Computed values

According to rev-vdW-DF2, RuH2(PF3)3 adsorbed on Al-terminated RuAl(100) has a nearest surface Al distance from adsorbate Ru of 2.69 angstrom, a nearest surface Al distance from adsorbate H of 1.86 angstrom, a maximum Ru-P bond length within the adsorbate of 2.25 angstrom, a maximum F-P bond length within the adsorbate of 1.61 angstrom and a d_Ru–H of the adsorbed species of 1.76 angstrom.